Computed values

With DD-PBE0 on HSE06 geometries, we obtain for a complex of substitutional boron on the silicon site and substitutional boron on the silicon site in sinoite (Si2N2O) (charge state -1, total spin 1/2, approximate point group C1) a total boron spin population of -0.02 electrons, a total nitrogen spin population of 0.95 electrons, a total oxygen spin population of 0.07 electrons and a total silicon spin population of 0.01 electrons. Calculations on Mg on B's site next to Si on B's site in BN in F-43m (charge +1, spin 1/2, about Cs symmetry) with PBEsol on HSE06 geometries yield a total boron spin population of 0.04 electrons, a total magnesium spin population of 0.02 electrons, a total nitrogen spin population of 0.94 electrons and a total silicon spin population of 0.00 electrons.